compound & space group & case & functional & remark & result \\
\hline
4H-carborundum & - & complex of a Mg-on-Si substitution and a Si antisite on the C site, 4H polytype, charge +1, spin 1/2, on the hexagonal site of Si and the quasi-cubic site of C, about Cs symmetry & DD-PBE0 on HSE06 geometries & this charge is never the stable one & total spin population on the C atoms 0.42 electrons; total spin population on the Mg atoms 0.00 electrons; total spin population on the Si atoms 0.58 electrons \\
niobium disilicide (NbSi2) & #180 & Os dissolved, rich limits set by the pure elements or spontaneous vacancies, ignoring other compounds & optB86b-vdW on r2SCAN geometries & not checked against measurements & equilibrium interstitial diffusion activation energy Q in the Nb-rich limit, measured from its lowest-energy site 3.53 eV; equilibrium interstitial diffusion activation energy Q in the Si-rich limit, measured from its lowest-energy site 5.13 eV \\
reaction SiF* → F* + Si* on Si-terminated tetragonal WSi2(112) precovered with 12.1 O per nm² & - & 1.24 nm² cell & harmonic transition-state theory on r2SCAN+rVV10//rev-vdW-DF2 & the same calculation in rev-vdW-DF2 missed its lab check on clean surfaces' barriers; the surface itself rearranges; the layer rearranges into a higher form than its reference, and a lower one may exist; an adsorbed state may be short-lived; may include a further rebuilding of the surface & log₁₀ of the forward rate constant k_f (s⁻¹) at 200 °C 6.1; log₁₀ of the forward rate constant k_f (s⁻¹) at 300 °C 7.2; log₁₀ of the forward rate constant k_f (s⁻¹) at 400 °C 8.0 \\
bixbyite In2O3 & Ia-3 & As on O's site, net spin 0 μB at charge +3 and 1 μB at charge +2, in a metastable form at charge +3 & HSE06 & it has rearranged away from the named sites; a lower electronic state was found; one charge is never the lowest (negative U); from an extrapolated curve; such values missed their lab check & reorganisation energy λ for q = +2, starting at the q = +3 equilibrium geometry 1.77 eV \\